CaZn₂Al₂Se₆ in P1, triclinic was studied in GGA-PBEsol, where its V/N equals 26 Å^3/atom. Within PET-OMat-S (machine-learned potential), TaMnIr₂ in I4̄m2, tetragonal (remark: not the ground state) is found to have a B_0 of 216 GPa. MgBe5S2Te4 in P3m1 was studied in GGA-PBEsol (remark: doubtful), where its static dielectric constant equals 10. LaCuTe in P6̄m2, hexagonal (lattice fixed to that of LaPdTe) was studied in SG4, where its basal-plane ρλ equals 78.03 10⁻¹⁶ Ω m² and its ρλ along the c-axis equals 67.87 10⁻¹⁶ Ω m². Within GGA-PBEsol, InGeTe₂ in R3̄m, rhombohedral is found to have an a-axis length of 4.267 angstrom, a c of 20.85 angstrom, a D_calc of 6.708 g/cc, a ⟨d_NN⟩ of 2.988 angstrom, a shortest Te–neighbor distance in the first coordination shell of 2.961 angstrom and a distance from Te to its farthest first-shell neighbor of 3.070 angstrom. Within GGA-PBEsol, RbLi₂F₃ in Immm, orthorhombic (remark: doubtful) is found to have an orientationally averaged effective hole mass (harmonic average) of 2.207 m₀. Within GGA-PBEsol, ordered Ta₀.₅Nb₀.₅Ru₂Co in I4/mmm, tetragonal is found to have a theoretical energy band gap of 0.0 eV. In₅GaP₆ in P31m, trigonal was studied in AK13, where its conduction-band effective mass equals 0.16 m₀. ScHfAu₂ in Fm3̄m, cubic was studied in LAK (remark: doubtful: it includes the strain energy of another functional's geometry), where its formation energy from the elements equals -0.5 eV per atom. CaZnF₅ in C2/c, monoclinic (lattice fixed to that of SrZnF₅) was studied in r²SCAN, where its N(E) within ~0.4 eV of E_F equals 0.781 states/eV per atom. Within HSEsol, C15 TiCr₂ (+3% equibiaxial strain in (001), other strain components zero) (remark: without LO-TO splitting) is found to have an ω_max(Γ) of 370 cm-1. Within HSE, Mg₂CaBN₃ in P6₃/mmc, hexagonal ((0001)-plane biaxial strain: -1.5%) is found to have a lowest zone-centre optic mode frequency (negative when imaginary) of 49.61 cm-1. AgInSnTe₂Se₂ in P1, triclinic was studied in SCAN (remark: doubtful: it includes the strain energy of another functional's geometry), where its formation energy from the elements equals -0.3 eV per atom. CoPSe in P2₁3, cubic (lattice fixed to that of RhPSe) was studied in HSE (remark: without LO-TO splitting), where its ω_max(Γ) equals 389 cm-1. TiNb in Fd3̄m, cubic was studied in PET-OMAD-S (machine-learned potential), where its B_0 equals 121 GPa. ordered Ga₀.₅Al₀.₅As₀.₂₅Sb₀.₇₅ in R3m, rhombohedral (lattice fixed to that of Ga₂Al₂PSb₃) was studied in HSE, where its theoretical energy band gap equals 0.2 eV. Mg₂Y₃Zn in P3̄m1, trigonal was studied in GGA-PBEsol, where its theoretical energy band gap equals 0.0 eV. Within HSE, trigonal BaSi₂ in P3̄m1, trigonal (at 0.5 GPa) is found to have a N(E) within ~0.2 eV of E_F of 0.187 states/eV per atom and an average Fermi velocity of 6.829 10⁵ m/s. NiCuAl₂ in Cm, monoclinic was studied in SevenNet-0 (machine-learned potential), where its lowest zone-centre optic mode frequency (negative when imaginary) equals 111.4 cm-1. Within BLYP, MgCO₃ in P321, trigonal (under uniaxial strain of +1% in the [0001] direction) is found to have a theoretical minimum direct energy gap of 5.386 eV. Zn₂TiGeO₆ in R3, rhombohedral was studied in SevenNet-l3i5 (machine-learned potential), where its B_0 equals 178 GPa. HfSiC₂ in Pmc2₁, orthorhombic ((001)-plane biaxial strain: -1.2%) was studied in GGA-PBEsol (remark: without LO-TO splitting), where its ω_max(Γ) equals 861 cm-1. Within r²SCAN, Zr₅Te in C2/m, monoclinic is found to have a formation energy from the elements of -0.3 eV per atom. Within r²SCAN, Fe₃Cu₄Ga in P4/mmm, tetragonal (lattice fixed to that of Fe₃Co₄Ga) is found to have a ⟨d_NN⟩ of 2.455 angstrom and an avg. NN distance at the Cu site (14 neighbors) of 2.624 angstrom. BaIr₂Ni in R3m, rhombohedral was studied in GGA-PBEsol, where its N(E) within ~0.2 eV of E_F equals 1.000 states/eV per atom, its average Fermi velocity equals 1.120 10⁵ m/s, its Voigt–Reuss–Hill shear modulus equals 42.11 GPa, its Young's modulus E in the Hill approximation equals 112.0 GPa, its elastic stiffness c11 equals 312.0 GPa and its elastic stiffness c12 equals 131.8 GPa. SnCl₃ in C2/m, monoclinic was studied in LDA, where its V/N equals 30 Å^3/atom. ordered CdGe₀.₅Si₀.₅N₂ in I4̄, tetragonal was studied in PBEsol+U, where its direction-averaged optical dielectric constant equals 6.219, its long-wavelength refractive index n_∞ averaged over polarisation directions equals 2.494 and its double refraction (n_e − n_o) equals -0.052. Within EAM (force field), W₁₀AgAu in C2/m, monoclinic is found to have a Voigt–Reuss–Hill shear modulus of 121.0 GPa, a Young's modulus E in the Hill approximation of 315.3 GPa, a ν_VRH of 0.303, a v_L (polycrystal) of 4.867 km s⁻¹, a polycrystalline transverse sound velocity of 2.587 km s⁻¹ and a Debye temperature from elastic constants of 338.7 K. LaAlGe in P6/mmm was studied in GGA-PBEsol, where its ρλ along the c-axis equals 27.59 10⁻¹⁶ Ω m². SrCuO2 in Cmcm was studied in optB88-vdW, where its V/N equals 15 Å^3/atom. ordered Ba₀.₅Sr₀.₅IrGe₃ in Amm2, orthorhombic was studied in HSE, where its V/N equals 21 Å^3/atom. H₄GeNCl₃ in R3, rhombohedral was studied in MACE-MPA-0+D3(BJ) (machine-learned potential), where its lowest zone-centre optic mode frequency (negative when imaginary) equals 49.44 cm-1.